Computed values

neutral Ru atom interacting with a neutral I atom in vacuum, lowest electronic state found, head-on collision, by centre-of-mass energy by scalar-relativistic CCSD(T) (remark: not checked against measurements) -> closest-approach distance at 1 eV 1.958 Å, closest-approach distance at 3 eV 1.879 Å, closest-approach distance at 10 eV 1.715 Å, closest-approach distance at 30 eV 1.502 Å, closest-approach distance at 100 eV 1.232 Å, closest-approach distance at 300 eV 0.974 Å
supported Sb_2 cluster on a graphene sheet, lowest form found, unreacted with the surface by DFT (PBEsol) (remark: the same calculation in r2SCAN+rVV10 missed its lab check) -> binding energy per atom relative to isolated adatoms (positive = bound) 1.76 eV, detachment energy of one atom to an isolated adatom 3.51 eV, cluster binding energy per atom with respect to atoms in vacuum (> 0 if bound) 1.80 eV
aqueous [Ga(C6H4O2)(OH)(H2O)3], octahedral, singlet, ligand bound by 2 phenolic O; ligand, in any protonation state: catecholate by ωB97M-V/SMD//B3LYP-D4 with 12 explicit outer waters -> total intrinsic atomic orbital (IAO) charge on the outer waters -0.01 e
bare Cu(111) slab, S atom (in F3S, which has no bond to the surface; bonded to 3 F) of reacted SF6 (split into F3S (with no bond to the surface) and 3 × F (on Cu)), coverage 1.14 per nm² by PBEsol ΔSCF on r2SCAN+rVV10 geometries (remark: not checked against measurements; other products may be lower; a charge-transfer final state, so the main line may lie higher) -> shift in S 2p3/2 core ionisation energy (binding energy plus adsorbate-free surface work function) relative to sulfur attached to 6 F in SF6 gas -6.25 eV
O(2×2)/Ru(0001) (θ = 0.25 ML, hcp hollow), reaction SiH3(NiPr2) → SiH3* + NiPr2* (dissociative adsorption), 1.01 nm² cell by RPBE//r2SCAN+rVV10 (remark: r2SCAN+rVV10 missed its lab check on barriers; a barrierless path may exist) -> Ea (relative to the adsorbed state) 1.61 eV, saddle-point energy relative to the separated reactants 1.47 eV
gas-phase dissociative ionization e⁻ + EtSH → CH2CH2SH + H⁺ + 2 e⁻, parent molecule: ethanethiol by PBE0-D3(BJ)//ωB97X-D3(BJ) (remark: not checked against measurements) -> thermodynamic energy threshold E_thr at 0 K 17.74 eV
erbium-doped Hf0.5Zr0.5O2, monoclinic P21/c polymorph, 6.25% cation-site substitution, 1.56% of O sites vacant as compensation, clamped to the polar phase's (111) plane at 0% biaxial strain, in its own lowest orientation, one quasi-random Hf15Zr15Er2O63 cell by DFT (r2SCAN) (remark: not checked against measurements; the monoclinic phase is strongly distorted) -> mean strain-clamped static permittivity, electronic plus ionic 25.3, static permittivity normal to the film at fixed strain, with its long axis at about 55° to the film's normal, its twofold axis at about 55° to the film's normal and the normal within its acute angle 23.3, orientationally averaged ε∞ 4.63, lowest principal clamped static permittivity ε^S 17.1, ε2^S (static, ε1^S ≤ ε2^S ≤ ε3^S, principal values) 23.9, largest principal static dielectric constant at fixed strain 34.9
gas-phase reaction Al(CH3CH(CH3)O)(CH3)2 + SiH3OH → Al(CH3CH(CH3)O)(OSiH3)(CH3) + CH4, second reactant: a molecular model of a lone silanol, in its smallest model; surface modeled: silica by ωB97X-D3(BJ) -> S(TS) − S(separated reactants) at 298 K and 1 bar on the singlet spin surface -189.1 J/(mol K), ΔE_ZPE (singlet TS minus separated reactants) -2.3 kJ/mol
atomic Cl adsorbed on bare hexagonal La2O3(0001), coverage 0.83 per nm² by RPBE-D3//r2SCAN+rVV10 (remark: not checked against measurements) -> E_ads (negative for stable adsorption) -1.68 eV, adsorption energy with respect to 1/2 Cl2(g) -0.38 eV
Ir(111) surface with a 1/4 ML (2×2) oxygen overlayer in fcc hollow sites, C atom (in CH3Cl2Si; bonded to 3 H and Si) of reacted SiMeCl3 (split into CH3Cl2Si (on Ir and O) and Cl (on Ir)), coverage 0.98 per nm² by RPBE ΔSCF on r2SCAN+rVV10 geometries (remark: its lab check passed, but had no case like this; other products may be lower) -> C 1s XPS peak position on a Fermi-referenced binding-energy scale calibrated with one measured line 283.86 eV
HfCp2Me2 adsorbed on Mo(110), with half a layer of O in threefold hollows (2×1), coverage 0.89 per nm², reacted: split into HfC11H13 (on O) and CH3 (on Mo), 1 Hf-C bond opened by rev-vdW-DF2 (remark: not checked against measurements; other products may be lower) -> reactive adsorption energy E_ads vs. gas-phase adsorbate (more negative = stronger binding) -1.95 eV
the reaction SiH3N(CH3)2* → N(CH3)2* + SiH3* on Si-terminated tetragonal WSi2(112) by r2SCAN+rVV10//rev-vdW-DF2 (remark: the same calculation in rev-vdW-DF2 missed its lab check) -> Ea from the adsorbed reactant 0.70 eV, transition-state energy relative to the gas-phase reactant -0.73 eV